DFT results

InCuGa2Te4 (indium copper gallium telluride) in I-42m | PET-OMat-S (machine-learned potential) | frequency of the lowest Γ-point optical mode (negative values denote imaginary frequencies): -65.68 cm-1
SrCaPd8Sn4 intermetallic in I422 | SevenNet-0 (machine-learned potential) | frequency of the lowest Γ-point optical mode (negative values denote imaginary frequencies): 43.61 cm-1
BaPdO3 (barium palladium oxide) in P63/mmc | GGA-PBEsol | frequency of the lowest Γ-point optical mode (negative values denote imaginary frequencies): -60.34 cm-1 | mean high-frequency relative permittivity: 5.777 | orientationally averaged refractive index in the long-wavelength limit: 2.403
half-Heusler NbIrGe | GGA-PBEsol | frequency of the lowest Γ-point optical mode (negative values denote imaginary frequencies): 200.1 cm-1 | birefringence Δn (ne − no): 0.000
Ni2Pt7 intermetallic in Fmmm | GGA-PBEsol | frequency of the lowest Γ-point optical mode (negative values denote imaginary frequencies): 86.30 cm-1
Al7P2Bi3Sb2 in Cm | PET-MAD-S 1.6 (machine-learned potential) | frequency of the lowest Γ-point optical mode (negative values denote imaginary frequencies): 37.65 cm-1
Mg5Ag6Cd in Immm | GGA-PBEsol | frequency of the lowest Γ-point optical mode (negative values denote imaginary frequencies): 29.01 cm-1
La4SnPTe2 in P2/m | SevenNet-0 (machine-learned potential) | frequency of the lowest Γ-point optical mode (negative values denote imaginary frequencies): 46.26 cm-1
MgMnFe2N (magnesium manganese iron nitride) in P4/mmm | MACE-MPA-0 (machine-learned potential) | frequency of the lowest Γ-point optical mode (negative values denote imaginary frequencies): 110.7 cm-1
NaAlSiO4 in I-4 | GGA-PBEsol | frequency of the lowest Γ-point optical mode (negative values denote imaginary frequencies): 133.4 cm-1
MgCoPt2B (magnesium cobalt platinum boride) in P4/mmm | PET-OMat-S (machine-learned potential) | frequency of the lowest Γ-point optical mode (negative values denote imaginary frequencies): 57.24 cm-1
V5CrFe4 intermetallic in P4/mmm | r²SCAN (remark: doubtful) | frequency of the lowest Γ-point optical mode (negative values denote imaginary frequencies): 83.42 cm-1
Sc5Cu4Al in P4/mmm | PET-OMat-S (machine-learned potential) | frequency of the lowest Γ-point optical mode (negative values denote imaginary frequencies): 65.19 cm-1
Ba2PdS in R-3m | MACE-MPA-0 (machine-learned potential) | frequency of the lowest Γ-point optical mode (negative values denote imaginary frequencies): 55.67 cm-1
NaNi2In2 in C2/m | GGA-PBEsol | frequency of the lowest Γ-point optical mode (negative values denote imaginary frequencies): 100.7 cm-1
HfTi2C2 in P63/mmc | MACE-MPA-0 (machine-learned potential) | frequency of the lowest Γ-point optical mode (negative values denote imaginary frequencies): -44.18 cm-1
Cs3Cl2Br in P-6m2, +0.8% uniaxial strain along [0001] | GGA-PBEsol | frequency of the lowest Γ-point optical mode (negative values denote imaginary frequencies): 34.48 cm-1 | mean high-frequency relative permittivity: 2.581 | orientationally averaged refractive index in the long-wavelength limit: 1.607 | birefringence Δn (ne − no): 0.038
Ta5Mn2 in C2/m | GGA-PBEsol | frequency of the lowest Γ-point optical mode (negative values denote imaginary frequencies): 92.55 cm-1
NpPd3 in P63/mmc | MACE-MPA-0 (machine-learned potential) | frequency of the lowest Γ-point optical mode (negative values denote imaginary frequencies): 48.83 cm-1
MnRu3Al2 intermetallic in P4/mmm | GGA-PBEsol (remark: not the ground state) | frequency of the lowest Γ-point optical mode (negative values denote imaginary frequencies): 135.6 cm-1
Mg2Hg2SSe3 in P3m1 | GGA-PBEsol | frequency of the lowest Γ-point optical mode (negative values denote imaginary frequencies): 20.07 cm-1
ScCuAlSn in Pmmm | SevenNet-l3i5 (machine-learned potential) | frequency of the lowest Γ-point optical mode (negative values denote imaginary frequencies): -64.30 cm-1
KBaAs (potassium barium arsenide) in P-62m | GGA-PBEsol | frequency of the lowest Γ-point optical mode (negative values denote imaginary frequencies): 41.73 cm-1
Sc3Al2Ga2N7 (scandium aluminum gallium nitride) in R3m | MACE-MPA-0 (machine-learned potential) | frequency of the lowest Γ-point optical mode (negative values denote imaginary frequencies): 72.77 cm-1